Calculated properties

At the LAK on r²SCAN geometries level, an In atom (bonded to 5 O; to 6 O without the defect; 2.42 Å from the defect) at an O vacancy (charge 0; the missing O was bonded to 3 In and 1 Ga; nearest metals Ga at 1.5 Å, In at 2.0 Å, In at 2.4 Å, In at 2.5 Å and Ga at 3.5 Å) in amorphous In-Ga mixed oxide with a molar In-to-Ga ratio of 1:1 (remark: such values missed their lab check, which had only other elements; a learned potential made the glass) shows a quadrupole coupling constant C_Q of ¹¹⁵In of 190 MHz.
According to HISS, an O vacancy with added F near the interface of SiO2 on the polar faces of 4H-SiC (model 3) (0.8 Å into the amorphous SiO2 from interface 1, the Si face, (0001), of 4H-SiC against SiO2) (remark: one site in one model; the passivant doesn't stay bonded at the defect; its depth differs with its charge; the same calculation in HSE06 missed its lab check) has an Et − Ev (+1/0), 4H-SiC of 1.57 eV.
According to r²SCAN+rVV10, the band of the rock of CH3 bonded to Si (mixed with the antisymmetric Si-C stretch of CH3 bonded to Si; the 3rd highest in wavenumber of 3 such; 3 modes per cell) at the reacting site after the step SiMe3(NMe2) → SiMe3* + NMe2* on W(110), with half a layer of O in threefold hollows (2×1) (1.1 nm² cell) (remark: the product may have lower forms) has a band composition (share of the assigned motion) of 68 %.
According to HSE06 + transition-state theory with r²SCAN prefactors, H at an interstitial site in amorphous In-Ga-Zn oxide (In:Ga:Zn = 1:1:4 at. ratio) (156-atom sample no. 4) (remark: a learned potential made the glass; the activation energy is too high, to judge by measurements) has an Ea from an Arrhenius fit of the defect diffusivity over 100–400 °C, charge state +1 of 0.90 eV and a log10 of the diffusion pre-exponential factor D0 in cm²/s, charge state +1, 100 to 400 °C of -2.1.
At the RPBE//r²SCAN+rVV10 level, the etch step CHF3(g) → CF2 (near the surface, with no covalent bond to it) + F (on 1 C) + H (on 1 C) (CHF3 breaking its C-F bond) on adsorbate-free diamond(100)-(2×1) with symmetric dimers (1.01 nm² cell) (remark: not checked against measurements; its electronic state is in doubt; r2SCAN+rVV10's magnetism here may be an artefact) shows an initial-state adsorption energy Ead (negative for binding) of 0.14 eV and a reaction energy ΔEr (product relative to isolated reactants) of -0.33 eV.
According to r²SCAN on HSE06 geometries, the La_Hf–Cuᵢ complex in baddeleyite-type hafnium dioxide (charge -1, spin 1/2, about C1 symmetry, nucleus: O with 1 Cu at 1.94 Å, 2 Hf at 2.09 to 2.10 Å and 1 La at 2.42 Å, 1.94 Å from the atom with the most spin) (remark: this charge is never the stable one) has a ¹⁷O CQ of 3.16 MHz and an integrated spin magnetization in the atom's Voronoi volume of 0.082 electrons.
According to DD-PBE0 on r²SCAN geometries, an interstitial Sn atom in amorphous hydrogenated silicon carbonitride, a-SiCN:H, containing 21 at.% H (charge 0, mean over cells' lowest sites) (remark: not checked against measurements; the glass is a bond-switching model; the guest binds to a flaw of the glass in some cells; the glass settled further in some cells) has an E_sol vs. isolated Sn atom of -2.04 eV.
According to HSE06, a Hg_Ga center in β-gallia (No. 12) (charge 0, spin 1/2, on the Ga site with 6 O at a mean 2.00 Å, about C1 symmetry, nucleus: Ga with 6 O at 1.94 to 2.04 Å, 3.13 Å from the atom with the most spin) (remark: the isotropic part lacks core polarization) has a smallest-magnitude principal value of the ⁶⁹Ga hyperfine tensor of -22.8 MHz, a gallium-69 hyperfine parameter along the principal axis of second-strongest coupling of -22.8 MHz and a largest-magnitude principal value of the ⁶⁹Ga hyperfine tensor of -23.7 MHz.
At the transition-state theory with Eckart tunneling on r²SCAN-D4//ωB97X-D3(BJ) level, the gas-phase ligand exchange MoCp2Cl2 + Si2H6 → MoHCp2Cl + SiH3SiH2Cl (remark: not checked against measurements) shows a log₁₀ of the second-order rate constant (cm³ molecule⁻¹ s⁻¹) in the infinite-pressure limit at 100 °C of -33.7, a log₁₀ of the second-order rate constant (cm³ molecule⁻¹ s⁻¹) in the infinite-pressure limit at 200 °C of -29.8, a log₁₀ of the second-order rate constant (cm³ molecule⁻¹ s⁻¹) in the infinite-pressure limit at 300 °C of -27.2 and a log₁₀ of the second-order rate constant (cm³ molecule⁻¹ s⁻¹) in the infinite-pressure limit at 400 °C of -25.4.
According to r²SCAN+rVV10, an S atom (in C6H17HfN2S; bonded to H and Hf; accepting an H bond from O) of the adsorbed product of the step O-Hf(NEtMe)3* + H2S → O-Hf(NEtMe)2(SH)* + HNEtMe (earlier: Hf(NEtMe)4 binds at O-H and loses NEtMe as HNEtMe) on low-cristobalite SiO₂ (101) facet terminated by single silanols at 4.9/nm² (coverage 0.61 per nm²) (remark: the product may have lower forms) has a bonded S–H distance of 1.35 angstrom, a bonded S–Hf distance of 2.51 angstrom, a H···acceptor distance of the hydrogen bond accepted from O of 2.15 angstrom and a vertical distance above the highest heavy atom of the adsorbate-free surface of 1.9 angstrom.
According to HSE06 on r²SCAN geometries, an O atom (bonded to 2 In and 2 Zn; 3.31 Å from the defect) at an O vacancy holding one H (charge +1; as H on metal; the missing O was bonded to 1 In and 2 Ga; nearest metals Ga at 1.6 Å, Ga at 2.8 Å, In at 2.8 Å, In at 2.9 Å and Zn at 3.2 Å) in amorphous 1:2:1 indium-gallium-zinc oxide (remark: such values missed their lab check; a learned potential made the glass) has a ¹⁷O QCC (C_Q) of -2.37 MHz.
At the r²SCAN on r²SCAN+rVV10 geometries level, a surface O atom (bonded to 4 La; 1.1 Å below the adsorbate-free surface's top heavy atom) beside reacted H2S (split into SH (on La) and H (on O)) on bare hexagonal La2O3(0001) (coverage 0.83 per nm²) (remark: other products may be lower) shows a Q_Bader of O (ground state) of -1.34 e.
At the B3LYP-D4/C-PCM level, the second transition state in the aqueous cleavage of the Si-O bond of Si(CH3)(OH)2-OH (a cluster model of a low-k organosilicate) by OH⁻ (3 further explicit waters, etchant at 1 mol/L, associative path; at this point: Si-O breaks) shows a Si–O(leaving group) distance of 2.386 angstrom and an imaginary-mode frequency νi (magnitude) of 168 cm^-1.
At the PBEsol on r²SCAN geometries level, vacancy-mediated migration of Fe in cubic platinum dialuminide (No. 225) (on Al's site, paired with a vacancy of Al) (remark: not checked against measurements; activation energies built on it missed their lab check) shows a migration barrier in all three dimensions of 0.92 eV and a maximum saddle-point energy of the dopant-moving jumps, with the lowest dopant–vacancy pair as zero of 0.92 eV.
According to rev-vdW-DF2, CH₃OH on Ru(0001) with 3.1 Me-amd nm⁻² preadsorbed (1.59 nm² cell, Me-amd: N,N'-dimethylacetamidinate) (remark: this method missed its lab check on clean surfaces; the clean surface's cell may differ in width; it binds differently on the clean surface) has a ΔΔE_ads vs. clean surface (positive = weaker binding) of 0.47 eV.
According to r²SCAN-D4//ωB97X-D3(BJ), the gas-phase dissociative ionization e⁻ + WCl5(OtBu) → WCl5⁺ + OtBu + 2 e⁻ (remark: not checked against measurements) has a thermodynamic threshold (T = 0 K) of 11.47 eV.
At the RPBE level, migration of the In_Pt–v_Pt pair in platinum (path: the lowest for long-range travel) (remark: the same calculation in PBEsol missed its lab check) shows a minimum eigenvalue of ΔPij = Pij(saddle) − ⟨Pij(ground state)⟩, averaged over orientations, P being the elastic dipole tensor (positive for expansion) of -0.9 eV, a middle eigenvalue of ΔP = P_saddle − ⟨P_ground state⟩, with ⟨ ⟩ the average over orientations (positive for lattice expansion) of 3.2 eV and a highest principal value of the activation elastic dipole tensor (saddle point minus orientation-averaged ground state, positive for expansion) of 9.7 eV.
According to r²SCAN+rVV10, tetragonal ZrO₂:Si,Sn (P42/nmc, 3.12% Si and 3.12% Sn relative to all cations) (stress-free, one quasi-random Zr30SiSnO64 cell) has an ECN of O of 3.1 and an average bond length of O of 2.113 angstrom.
According to HSE06, tetragonal Hf₀.₅Zr₀.₅O₂:Sc,Mo (P42/nmc, 12.5% Sc and 6.25% Mo relative to all cations) (stress-free, one quasi-random Hf13Zr13Sc4Mo2O64 cell) (remark: the same calculation in r2SCAN+rVV10 missed its lab check; the tetragonal cell is distorted, and is tetragonal only on average) has a ⟨ε^S⟩, static relative permittivity of 39.1, a lowest principal low-frequency permittivity at constant strain, electronic plus ionic of 22.3, an intermediate principal clamped static permittivity ε^S of 39.4 and a largest eigenvalue of the static dielectric tensor at fixed strain of 55.6.
According to r2SCAN, an extra P atom in amorphous Hf41Si11N48 (relaxed from the largest voids, mean over sites) (remark: a learned potential made the glass) has a net atomic charge of P at its resting site from Bader analysis of -1.59 e, an atoms-in-molecules (AIM) volume of P at its stable site of 24.9 Å^3, a magnetic moment of P at its equilibrium site of 0 Bohr magnetons and a nearest-neighbor distance of P in the relaxed structure of 2.40 angstrom.
At the ωB97M(2) with measured sublimation enthalpies and rev-vdW-DF2's formation energy of the solid level, the formation of solid TiSi₂ from TiF₄(g), 4 SiCl₄(g) and 8 H₂(g) with release of 2 SiF₂(g) and 16 HCl(g) (remark: the same calculation in ωB97M-V missed its lab check) shows a heat of reaction at 298 K (ΔH) of 13.37 eV.
According to HSE06, the v_Si–Hᵢ complex in zinc-blende SiGe (an ordered alloy, net spin 1 μB at charge 0 and 2 μB at charge -1) (remark: the spin is unsure; such values missed their lab check) has a PL FWHM (0 K, electron capture, initial charge 0) of 0.09 eV and a PL band width W(0 K) for hole capture by the -1 state of 0.07 eV.
According to HISS, an O vacancy with 2 H atoms added near the interface between orthorhombic Hf₀.₅Zr₀.₅O₂(100) and amorphous SiO₂ (5.9 Å into the orthorhombic Hf0.5Zr0.5O2 from interface 1) (remark: one site in one model; not checked against measurements) has a binding energy of 2 H relative to free atoms (positive = bound), in charge state +2 before and after of 4.96 eV, a binding energy of 2 H relative to free atoms (positive = bound), in charge state +1 before and after of 3.77 eV, a binding energy of 2 H relative to free atoms (positive = bound), in charge state 0 before and after of 5.86 eV, a binding energy of 2 H relative to free atoms (positive = bound), in charge state -1 before and after of 6.02 eV, a binding energy (positive if bound) relative to 2 free H atoms (Fermi level at mid-gap of orthorhombic Hf0.5Zr0.5O2) of 4.96 eV and a binding energy (positive if bound) relative to 2 free H atoms (Fermi level at the CBM of orthorhombic Hf0.5Zr0.5O2) of 6.23 eV.
According to transition-state theory on PBEsol with r²SCAN+rVV10's prefactor, a single indium adatom at a close-packed step of Cu(100) (remark: the same calculation in r2SCAN+rVV10 missed its lab check on barriers; the prefactor is assumed, and may be tenfold off) has a kex,down per path (T = 25 °C) of 330 s⁻¹, a kex,down per path (T = 100 °C) of 31000 s⁻¹, a kex,down per path (T = 250 °C) of 5.4e+06 s⁻¹ and a kex,down per path (T = 400 °C) of 9.4e+07 s⁻¹.
At the RPBE level, Cr at the Ir(111)/TiN(111) coincidence interface with Ti-terminated TiN (one solute atom per 1.02 nm², matched at 16:13 surface cells, rotated by 13.9°, TiN strained by 0.8% and 0.8%) (remark: not checked against measurements; an idealized interface, with no sites tried inside the TiN) shows a segregation energy at the most stable site, relative to a substitutional site in bulk Ir (negative = favorable segregation) of 0.14 eV.
According to DD-PBE0, the F dopant at the O site of amorphous In-Zn-O with cation ratio In:Zn = 5:1 (at an O site originally bonded to Zn at 1.86 Å, Zn at 1.98 Å, In at 2.04 Å) (remark: a learned potential made the glass; not checked against measurements; one site in one model) has a Fermi level, counted upwards from the conduction band minimum, at which the ion takes two electrons and parts into a neutral O vacancy and a distant ion (charge +1) of 0.12 eV.
According to r2SCAN, the F-43m SiGe host with oxygen incorporated at 3.12% of the germanium lattice positions (7.3×10²⁰ cm⁻³) (ordered alloy, periodic array of neutral dopants, at the undoped r2SCAN lattice, site symmetry mm2, no spin-orbit coupling) (remark: not checked against measurements) has a ΔEC on doping, lowest sublevel of the split edge of -0.018 eV, a spectral weight of the lowest level of the split conduction band edge of 79 %, an energy of the second-lowest split conduction-band-edge level in the doped crystal relative to the undoped edge of 0.113 eV and a Bloch spectral weight of the next-to-lowest level of the split CB edge of 12 %.
At the optB88-vdW//rev-vdW-DF2 level, AlCl₃(ad) → AlCl₂(ad) + Cl(ad) on Al/Sc-terminated Al₃Sc(111) precovered with 16.4 × 10¹⁴ Al atoms/cm² (1.16 nm² cell) (remark: the same calculation in rev-vdW-DF2 missed its lab check on clean surfaces' barriers; the surface itself rearranges; further bonds break past the saddle) shows a saddle-point energy with respect to the gaseous reactant of -1.42 eV and a TS energy shift, covered minus clean surface, gas-referenced of 0.33 eV.
According to LAK on r²SCAN geometries, an O atom (bonded to 1 Ga and 3 Zn; 2.24 Å from the defect) at interstitial H (charge -1; as a hydroxyl; nearest metals Zn at 2.2 Å, Zn at 2.4 Å, Zn at 2.4 Å, Zn at 2.4 Å and Zn at 2.7 Å) in amorphous Ga-Zn oxide (Ga:Zn = 1:2) (remark: such values missed their lab check; a learned potential made the glass; metals trap two of the electrons, and in HSE06 such forms are almost never as stable as charge +1; includes a lasting rearrangement of the glass) has a ¹⁷O QCC (C_Q) of -2.48 MHz.
At the G0W0@ωB97X-D3(BJ)//ωB97X-D3(BJ) level, gaseous CoH2F (name: fluorodihydridocobalt) (remark: not checked against measurements; a ground state's spin is unsure; a species has a lower, rearranged form) shows an EB of occupied level 7 (numbered from the HOMO, degenerate levels grouped) of 34.8 eV.
At the HSE06 level, interstitial O near the interface of amorphous Al2O3 on amorphous InGaZnO4 (1.5 Å into the amorphous InGaZnO4 from interface 2, bonded to 1 Al + 1 O at charge 0, bonded to 1 Al + 2 In at charge -2) (remark: one site in one model; includes a wider rearrangement of the stack; not converged with the cell's size; this method missed its lab check) shows an ε(0/-2) − E_VBM, a-InGaZnO₄ of 1.45 eV, a depth of the (0/-2) defect level below the conduction band edge of amorphous InGaZnO₄ of 1.18 eV, an ε(0/-2) − E_VBM, a-Al₂O₃ of 1.33 eV and a depth of the (0/-2) defect level below the conduction band edge of amorphous Al₂O₃ of 4.11 eV.
According to r2SCAN, Cl migration by the interstitial mechanism in IrSi (Pnma) (at the highest saddle for diffusion in three dimensions, Cl next to 2 Si and 2 Ir, host Si displaced off the lattice sites) (remark: rough, from a coarse k-mesh) has a V_rel of 23.8 Å^3.